Simulation summary

With r2SCAN, we obtain for MgZnSi2P4 (I-4) a high-frequency dielectric constant of 8.62, an ionic contribution to the dielectric constant of 2.11, an index of refraction (n) of 2.94, an optical birefringence of 0.019, a R (below E$_{g}$) of 0.242 and an electronic polarizability α$_{e}$ of 27.3 Å³ per formula unit.